## the gas-phase ion-pair formation e⁻ + FeCl2(CO)3 → FeCl(CO)3⁺ + Cl⁻ + e⁻
PBE0-D3(BJ)//ωB97X-D3(BJ) results
remark: not checked against measurements; a ground state's spin is unsure
0 K thermochemical limit for the reaction: 6.93 eV

## gas-phase ion-pair dissociation e⁻ + TeHBr → TeH⁺ + Br⁻ + e⁻
PBE0-D3(BJ)//ωB97X-D3(BJ) results
remark: not checked against measurements
0 K thermochemical limit for the reaction: 7.89 eV

## gas-phase dissociative electron attachment e⁻ + hfac → CF3C(O)CHCO⁻ + CF3, parent molecule: the neutral radical of the hexafluoroacetylacetonato ligand
ωB97M-V//ωB97X-D3(BJ) results
remark: not checked against measurements
0 K thermochemical limit for the reaction: -0.17 eV

## gas-phase electron-impact dissociative ionization HfBr₄ + e⁻ → Br⁺ + HfBr₃ + 2e⁻
r2SCAN-D4//ωB97X-D3(BJ) results
remark: not checked against measurements
0 K thermochemical limit for the reaction: 16.38 eV

## the gas-phase ion-pair formation e⁻ + GeMe3F → GeMe3⁺ + F⁻ + e⁻
ωB97M-V//ωB97X-D3(BJ) results
remark: not checked against measurements
0 K thermochemical limit for the reaction: 8.66 eV

## gas-phase dissociative ionization e⁻ + CF3COMe → CF3⁺ + CH3CO + 2 e⁻, parent molecule: 1,1,1-trifluoroacetone
PBE0-D3(BJ)//ωB97X-D3(BJ) results
0 K thermochemical limit for the reaction: 12.53 eV

## gas-phase dissociative electron capture by [InH₃]2 to give InH₃ and the InH₃⁻ anion
CCSD(T)//ωB97X-D3(BJ) results
remark: not checked against measurements
0 K thermochemical limit for the reaction: 0.39 eV

## gas-phase ion-pair formation e⁻ + SnCl3(NHMe) → SnCl3⁻ + NHMe⁺ (rearranged) + e⁻
r2SCAN-D4//ωB97X-D3(BJ) results
remark: not checked against measurements
0 K thermochemical limit for the reaction: 4.66 eV

## gas-phase dissociative electron attachment e⁻ + RhCp(CNMe) → Rh(CNMe) + Cp⁻, CNMe: methyl isocyanide
PBE0-D3(BJ)//ωB97X-D3(BJ) results
remark: not checked against measurements; a ground state's spin is unsure
0 K thermochemical limit for the reaction: 1.20 eV

## the gas-phase dissociative ionization e⁻ + CrO3 → CrO2⁺ + O + 2 e⁻
ωB97M-V//ωB97X-D3(BJ) results
remark: not checked against measurements; unsure, as CCSD(T) disagrees
0 K thermochemical limit for the reaction: 13.77 eV

## electron-impact cracking of GeH(OH)₃ gas to Ge(OH)₃⁺ + H + 2e⁻
B2GP-PLYP-D3(BJ)//ωB97X-D3(BJ) results
remark: not checked against measurements
0 K thermochemical limit for the reaction: 11.11 eV

## the gas-phase dissociative ionization e⁻ + SiMe2Br → SiMe2⁺ + Br + 2 e⁻
CCSD(T)//ωB97X-D3(BJ) results
remark: not checked against measurements
0 K thermochemical limit for the reaction: 10.87 eV

## gas-phase dissociative electron attachment e⁻ + Nb(vinyl)Cl4 → Nb(vinyl)Cl3⁻ + Cl
ωB97M-V//ωB97X-D3(BJ) results
remark: not checked against measurements
0 K thermochemical limit for the reaction: 0.68 eV

## the gas-phase dissociative electron attachment e⁻ + Mg(NH2)(NEt2) → Mg(NH2)⁻ + NEt2
ωB97M-V//ωB97X-D3(BJ) results
remark: not checked against measurements
0 K thermochemical limit for the reaction: 2.02 eV

## gas-phase ion-pair dissociation e⁻ + CCl₂Br → CClBr⁺ + Cl⁻ + e⁻
B2GP-PLYP-D3(BJ)//ωB97X-D3(BJ) results
remark: not checked against measurements
0 K thermochemical limit for the reaction: 8.25 eV

## the gas-phase dissociative ionization e⁻ + TeOBr2 → TeBr2 + O⁺ + 2 e⁻
B2GP-PLYP-D3(BJ)//ωB97X-D3(BJ) results
remark: not checked against measurements
0 K thermochemical limit for the reaction: 17.22 eV

## gas-phase ion-pair formation e⁻ + AlMe2(OMe) → AlMe(OMe)⁺ + CH3⁻ + e⁻
PBE0-D3(BJ)//ωB97X-D3(BJ) results
remark: not checked against measurements
0 K thermochemical limit for the reaction: 9.92 eV

## gas-phase negative ion formation via e⁻ + HfF₃Cl → HfF₃⁻ + Cl
PBE0-D3(BJ)//ωB97X-D3(BJ) results
remark: not checked against measurements
0 K thermochemical limit for the reaction: 4.11 eV

## gas-phase dissociative ionization e⁻ + Mo(NtBu)2Cl2 → Mo(NtBu)Cl2 + NtBu⁺ (rearranged) + 2 e⁻
B2GP-PLYP-D3(BJ)//ωB97X-D3(BJ) results
remark: not checked against measurements; the double hybrid and the other functionals disagree
0 K thermochemical limit for the reaction: 11.15 eV

## gas-phase electron-impact dissociative ionization e + SiF₃(NH₃) → SiF₃⁺ + NH₃ + 2e
B2GP-PLYP-D3(BJ)//ωB97X-D3(BJ) results
remark: not checked against measurements
0 K thermochemical limit for the reaction: 9.51 eV

## gas-phase dissociative electron attachment e⁻ + HfCl2(OEt) → HfCl2 + OEt⁻
B2GP-PLYP-D3(BJ)//ωB97X-D3(BJ) results
remark: not checked against measurements; spin-contaminated
0 K thermochemical limit for the reaction: 3.77 eV

## gas-phase ion-pair dissociation e⁻ + MgH₂ → MgH⁺ + H⁻ + e⁻
B2GP-PLYP-D3(BJ)//ωB97X-D3(BJ) results
remark: not checked against measurements
0 K thermochemical limit for the reaction: 9.33 eV

## the gas-phase ion-pair formation e⁻ + CFCl → CCl⁺ + F⁻ + e⁻
B2GP-PLYP-D3(BJ)//ωB97X-D3(BJ) results
remark: not checked against measurements
0 K thermochemical limit for the reaction: 10.37 eV

## electron-impact cracking of HfF₄(CO) gas to HfF₃(CO)⁺ + F + 2e⁻
r2SCAN-D4//ωB97X-D3(BJ) results
remark: not checked against measurements
0 K thermochemical limit for the reaction: 13.79 eV

## F⁻ formation via the gas-phase ion-pair process ReF + e → F⁻ + Re⁺ + e
CCSD(T)//ωB97X-D3(BJ) results
remark: not checked against measurements; includes a large, rough spin-orbit shift; a ground state's spin is unsure
0 K thermochemical limit for the reaction: 8.68 eV

## electron-induced dipolar dissociation of gaseous Rh(NH₂)(OAc)₂ into Rh(OAc)₂⁺ and NH₂⁻
B2GP-PLYP-D3(BJ)//ωB97X-D3(BJ) results
remark: not checked against measurements; a ground state's spin is unsure
0 K thermochemical limit for the reaction: 9.86 eV

## the gas-phase dissociative electron attachment e⁻ + ScS → Sc + S⁻
ωB97M-V//ωB97X-D3(BJ) results
remark: not checked against measurements
0 K thermochemical limit for the reaction: 2.44 eV

## gas-phase dissociative ionization e⁻ + HfCl4(NMe3) → HfCl3(NMe3) + Cl⁺ + 2 e⁻
B2GP-PLYP-D3(BJ)//ωB97X-D3(BJ) results
remark: not checked against measurements
0 K thermochemical limit for the reaction: 18.08 eV

## gas-phase dissociative electron attachment e⁻ + AsH2(SMe) → AsH2 + SMe⁻
ωB97M-V//ωB97X-D3(BJ) results
remark: not checked against measurements
0 K thermochemical limit for the reaction: 0.63 eV

## gas-phase dissociative electron attachment e⁻ + BCl2(OtBu) → BCl2⁻ + OtBu
PBE0-D3(BJ)//ωB97X-D3(BJ) results
remark: not checked against measurements
0 K thermochemical limit for the reaction: 4.44 eV

## gas-phase dissociative ionization e⁻ + Ru(cod)(CO)2 → Ru(cod)(CO)⁺ + CO + 2 e⁻, cod: 1,5-cyclooctadiene
PBE0-D3(BJ)//ωB97X-D3(BJ) results
remark: not checked against measurements
0 K thermochemical limit for the reaction: 8.08 eV

## gas-phase ion-pair formation e⁻ + Si(O)MeF → SiOF⁻ + CH3⁺ + e⁻
PBE0-D3(BJ)//ωB97X-D3(BJ) results
remark: not checked against measurements
0 K thermochemical limit for the reaction: 10.87 eV